DFT results

According to CHGNet 0.3.0 (machine-learned potential), Ba2ZrTiO6 (Fm-3m) (-1% uniaxial strain along [111]) has a volume of 14 Å³ per atom. At the GGA-PBEsol level, LiCuH2 (P4/mmm) shows a volume of 8 Å³ per atom.